Calculated properties

La,Ta-codoped polar orthorhombic HfO₂ (Pca2₁) with 12.5% La and 12.5% Ta on the cation sites (stress-free, single Hf₂₄La₄Ta₄O₆₄ special quasirandom structure, lowest-barrier path found without constraints for polarization reversal in 32 formula units) was studied in DFT (LDA) (remark: not checked against measurements; the polar phase is strongly distorted; the saddle is unconfirmed), where its energy barrier for polarization reversal equals 11.7 meV per formula unit.
The reaction O-H* + Hf(NO3)4 → O-Hf(NO3)3* + HNO3 on amorphous HfO₂ surface with an OH density of 6.7 nm⁻² (1.19 nm² supercell) was studied in r²SCAN+rVV10 (remark: not checked against measurements; one patch of a glass that a learned potential made), where its adsorbed-product state energy with respect to the isolated reactants equals -1.79 eV, its ΔE_rxn (separated reactants → separated products) equals -1.39 eV and its gaseous product desorption energy equals 0.40 eV.
atomic H adsorbed on Ir(111) precovered with 11.6 F per nm² (1.03 nm² cell) was studied in rev-vdW-DF2 (remark: this method missed its lab check on clean surfaces), where its E_f [reference species: H₂(g)] equals -0.46 eV and its adsorption energy difference from the bare surface (positive if weaker) equals 0.04 eV.
SiH₃(NiPr₂) adsorbed on F-terminated Si(100)-(2×1) with one F per dimer atom (coverage 0.85 per nm², reacted: split into SiC6H16NF (with F from the surface, unbound) and H (on Si), 1 Si-H bond opened) was studied in HSE06-D3//r²SCAN+rVV10 (remark: not checked against measurements; other products may be lower), where its reactive adsorption energy from the gas (negative if exothermic) equals -1.28 eV.
Within optB88-vdW//rev-vdW-DF2, Mo(cyclo[CCHCHCHCH])CpCl2 adsorbed on Mo(110) (remark: the same calculation in rev-vdW-DF2 missed its lab check; some starts fell apart, so it may be short-lived) is found to have a formation energy taking Mo(s), CH₄(g), HCl(g) and H₂(g) as the reference states of 4.48 eV.
An In atom (bonded to 5 O; 3.76 Å from the defect) at an O vacancy (charge +2; the missing O was bonded to 1 In and 2 Ga; nearest metals Ga at 1.9 Å, In at 2.5 Å, Ga at 2.7 Å, In at 3.4 Å and Ga at 3.5 Å) in amorphous In-Ga oxide (In:Ga = 1:1) was studied in DFT-r2SCAN (remark: such values missed their lab check, which had only other elements; a learned potential made the glass; includes a lasting rearrangement of the glass; the sign means little, as η is near 1), where its indium-115 quadrupolar coupling C_Q equals -190 MHz and its electric-field-gradient (EFG) asymmetry η equals 0.90.
Within HSE06 on r²SCAN geometries, an In atom (bonded to 5 O; 2.65 Å from the defect) at interstitial H (charge +1; as a hydroxyl; nearest metals Ga at 2.5 Å, Ga at 2.6 Å, In at 2.6 Å, Ga at 2.9 Å and Zn at 3.1 Å) in InGaZnO₄ with an amorphous structure (remark: such values missed their lab check, which had only other elements; a learned potential made the glass) is found to have an indium-115 quadrupolar coupling C_Q of 341 MHz.
Within LAK on r²SCAN geometries, an H atom (of a hydroxyl; nearest O at 0.966 and 2.81 Å; its O has Zn at 2.05 Å (which has 5 O), Zn at 2.06 Å (4 O), In at 2.37 Å (5 O)) at interstitial H (charge +1; as a hydroxyl; nearest metals Zn at 2.5 Å, Zn at 2.6 Å, In at 2.8 Å, Zn at 2.8 Å and Zn at 2.9 Å) in a-In–Ga–Zn–O with cation ratio In:Ga:Zn = 1:1:2 (remark: such values missed their lab check, which had only other elements; a learned potential made the glass) is found to have a ²H quadrupole coupling C_Q (eQV_zz/h) of 0.308 MHz and an electric-field-gradient (EFG) asymmetry η of 0.01.
the gas-phase DEA channel CHF₂CH₂ + e⁻ → CHF₂ + CH₂⁻ (parent molecule: 2,2-difluoroethyl radical) was studied in ωB97M-V//ωB97X-D3(BJ) (remark: not checked against measurements), where its thermodynamic threshold energy at 0 K equals 3.76 eV.
Within (RPA+rSE)@PBEsol//r²SCAN+rVV10, the reaction O(surface) + H2S(g) → S(surface) + H2O(g) on initially bare bixbyite In2O3(111), after replacing 1.7 O per nm² by S (1.78 nm² surface cell) (remark: not checked against measurements) is found to have an average reaction energy from zero to this coverage of -0.98 eV.
the conversion of [AlCl₂(OH)(H₂O)₃] (OC-6, S = 0) into [AlCl₂(OH)(H₂O)₂] (TBPY-5, S = 0) under aqueous conditions (water in the balanced reaction taken as liquid) was studied in r²SCAN-D4/SMD//B3LYP-D4 with no outer waters (remark: not checked against measurements), where its standard Gibbs free energy change at 25 °C equals -3.3 kJ mol⁻¹.
Within TASK on r²SCAN geometries, Ti-doped InGaZnO₄ (R3m, 6.25% of Zn sites, 7.7×10²⁰ cm⁻³) (gallium and zinc occupying different crystal layers, neutral dopant superlattice, r2SCAN cell parameters of the undoped host, SOC excluded) (remark: not checked against measurements) is found to have a doped-to-undoped band velocity ratio at the Fermi surface, corrected for supercell band folding of 0.84, a spectral weight of the band crossing E_F after unfolding of 71 %, a titanium admixture in the band at the Fermi energy of 16 % and a wavefunction weight of the undoped band on the replaced atom at k_F of 0.5 %.
gaseous W(N2) (name: (dinitrogen)tungsten) was studied in ωB97M-V without VV10//ωB97X-D3(BJ) (remark: not checked against measurements; a ground state's spin is unsure), where its orientationally averaged static electronic polarizability equals 13.6 Å3.
The reaction O-H* + Hf(MeCp)2Me(OMe) → O-Hf(MeCp)2(OMe)* + CH4 (first ligand exchange) on alpha-cristobalite SiO₂ (101) surface, single silanol coverage 4.9 /nm² (1.63 nm² surface cell) was studied in r²SCAN+rVV10, where its r(Hf-O), bond formed, in the product geometry equals 1.97 angstrom.
the gas-phase dissociative electron attachment e⁻ + PH2(NHMe) → PH2 + NHMe⁻ was studied in B2GP-PLYP-D3(BJ)//ωB97X-D3(BJ) (remark: not checked against measurements), where its thermodynamic threshold energy at 0 K equals 2.63 eV.
Within scalar-relativistic CCSD(T), an isolated pair of neutral P and Ni atoms (lowest electronic state found, relative to the separate atoms) (remark: not checked against measurements) is found to have an energy relative to the separated atoms at R = 0.2 Å of 8009.6 eV, an energy relative to the separated atoms at R = 0.25 Å of 5047.1 eV, an energy relative to the separated atoms at R = 0.3 Å of 3294.8 eV, an energy relative to the separated atoms at R = 0.35 Å of 2231.1 eV, an energy relative to the separated atoms at R = 0.4 Å of 1549.7 eV and an energy relative to the separated atoms at R = 0.45 Å of 1105.9 eV.
SiBr₂N(CH₃)₂(ads) → SiBrN(CH₃)₂(ads) + Br(ads) on Si-terminated Mo₃Si(110) was studied in r²SCAN+rVV10//rev-vdW-DF2 (remark: the same calculation in rev-vdW-DF2 missed its lab check; no saddle was found on the path), where its E_max(proposed path) − E(adsorbed reactant) equals 0.27 eV.
A substitutional B impurity at the Mg site in periclase (magnesia) (off-centre B configuration, q = +1, n_def = 1 × 10^20 cm^-3, phonon–electron scattering omitted) was studied in HSE06 (partly with r²SCAN force constants) + T-matrix and Boltzmann transport (remark: the same calculation in r2SCAN missed its lab check on dopants that give free carriers), where its phonon thermal conductivity at 300 K with the defect's mass mismatch but unchanged force constants equals 52.4 W/m·K.
an originally bare m-ZrO₂(1̄11) slab with 10.5 S atoms/nm² substituted on O sites (1.33 nm² surface cell) was studied in r²SCAN+rVV10 (remark: a rebuilt layer, which a real surface needn't reach), where its mean Bader charge of added S bonded to 3 Zr equals -1.09 e and its mean S-Zr bond length for added S bonded to 3 Zr equals 2.581 angstrom.
Within PBEsol on rescaled r²SCAN geometries, an isolated [100] wire in vacuum, 0.83 nm in diameter, of cubic IrAl (space group No. 221) (Al₆Ir₆ per period, 12 atoms in total) (remark: this method missed its lab check on elements' work functions) is found to have a WF of 4.55 eV.
the aqueous conversion of [Hf(O2)(OH)3(H2O)2]⁻ (distorted pentagonal bipyramidal, singlet, ligand bound by 2 O) to [Hf(HO2)(OH)4(H2O)]⁻ (octahedral, singlet, ligand bound by 1 O, protonated at O) (balanced by liquid water; ligand, in any protonation state: peroxide) was studied in ωB97M-V/SMD//B3LYP-D4 with no outer waters (remark: not checked against measurements), where its standard Gibbs free energy change at 25 °C equals 5.9 kJ mol⁻¹.
Within ωB97M-V//PBE0-D3(BJ), the gas-phase reaction Al(dmap)3 → Al(dmap)2 + dmap (dmap: 1-dimethylamino-2-propoxo) (remark: not checked against measurements) is found to have a BDE at 298 K of 528.5 kJ mol⁻¹, a reaction free energy at 298 K and 1 bar of 463 kJ mol⁻¹, a reaction free energy at 500 K and 1 bar of 415 kJ mol⁻¹ and a reaction free energy at 700 K and 1 bar of 368 kJ mol⁻¹.
decomposition of adsorbed Ru(PF₃)₅ to adsorbed Ru(PF₃)₄ and adsorbed PF₃ on Ru(0001) with 7.5 preadsorbed O atoms per nm² (surface cell area 1.59 nm²) was studied in r²SCAN+rVV10//rev-vdW-DF2 (remark: the same calculation in rev-vdW-DF2 missed its lab check on clean surfaces' barriers; the clean surface's cell may differ in width; the clean surface's value is doubtful), where its change in apparent activation energy relative to the clean surface, both measured from the gas phase equals 0.57 eV.
the Se + La system (two neutral atoms in free space) (energies in the center-of-mass system, classical scattering by the repulsive branch of the lowest state identified) was studied in scalar-relativistic LDA (remark: not checked against measurements), where its cross section for momentum transfer at an energy of 100 eV equals 5.27 Å², its cross section for momentum transfer at an energy of 300 eV equals 3.27 Å², its cross section for momentum transfer at an energy of 1000 eV equals 1.78 Å² and its cross section for momentum transfer at an energy of 3000 eV equals 0.938 Å².
Within DFT-r2SCAN, an O atom (bonded to 3 In at 2.04 to 2.12 Å) in amorphous ternary oxide containing indium and gallium in a mole ratio of 3 to 1 (sample 3, generated by quenching, no defect introduced) (remark: such values missed their lab check; a learned potential made the glass) is found to have a ¹⁷O quadrupolar coupling constant C_Q of 4.20 MHz and an electric-field-gradient (EFG) asymmetry η of 0.46.
Within CCSD(T)//PBE0-D3(BJ), the gas-phase reaction Zn(OEt)2 → Zn(OH)(OEt) + C2H4 (remark: not checked against measurements) is found to have a one-step activation enthalpy at 298 K of 253.6 kJ mol⁻¹.
gaseous SiBr(OMe)2⁺ (singlet, cation of: bromodimethoxosilicon) was studied in ωB97X-D3(BJ), where its ZPVE equals 2.409 eV.
Within harmonic transition-state theory on optB88-vdW//rev-vdW-DF2, the reaction Al(N(CH3)2)3I* → Al(N(CH3)2)2I* + N(CH3)2* on Al-terminated θ-CuAl2(001) (remark: the same calculation in rev-vdW-DF2 missed its lab check on barriers; DFT didn't follow the whole path) is found to have a log₁₀ of the forward rate constant k_f (s⁻¹) at 200 °C of 6.1, a log₁₀ of the forward rate constant k_f (s⁻¹) at 300 °C of 7.3, a log₁₀ of the forward rate constant k_f (s⁻¹) at 400 °C of 8.1 and a log10 of the reverse rate constant in s⁻¹ at 300 °C, per site at unit coverages of 5.1.
Within DFT-HSE06, a substitutional Cd impurity at the Al site in α-aluminum oxide (total magnetization (μB): 1 for q = 0, 0 for q = -1) (remark: the carrier changes its orbital on the way; such barriers missed their lab check, and real ones can be far lower) is found to have a Marcus barrier for hole capture in charge state -1 of 0.05 eV.
The reaction GaCl3(g) → GaCl2* + Cl* (dissociative adsorption; GaCl2 goes to the Ga adatom and Cl to the Ga rest atom) at an adatom and the nearest rest atom (bare Ga and bare Ga) on clean GaN(0001)-2×2 with Ga adatoms (1.05 nm² cell) was studied in r²SCAN+rVV10, where its bond distance of the new Ga-Ga bond in the product state equals 3.00 angstrom and its r(Cl-Ga), bond formed, in the product geometry equals 2.32 angstrom.
A C interstitial defect in beta-silicon nitride (charge state -2, C1 symmetry) was studied in PBEsol at r²SCAN's lattice, where its length of the defect's C-N bond equals 1.488 angstrom.
Al(acac)(CH₃)₂* → Al(CH₃)₂* + acac* on the Al/Sc-terminated Al₃Sc(111) surface (acac: acetylacetonate) was studied in harmonic transition-state theory on r²SCAN+rVV10//rev-vdW-DF2 (remark: the same calculation in rev-vdW-DF2 missed its lab check on barriers; an earlier saddle may be higher), where its log₁₀ of the forward rate constant k_f (s⁻¹) at 200 °C equals 9.3, its log₁₀ of the forward rate constant k_f (s⁻¹) at 300 °C equals 10.0, its log₁₀ of the forward rate constant k_f (s⁻¹) at 400 °C equals 10.4, its log10 of the reverse rate constant in s⁻¹ at 300 °C, per site at unit coverages equals 9.1 and its log10 of the reaction probability per incident gas molecule at 300 °C equals 0.0.